Simulation summary

LiLa4CuO8 (Cmmm) by r2SCAN meta-GGA (remark: with a line 84% as strong at 121 cm⁻¹) -> ν of the most intense IR absorption 284 cm-1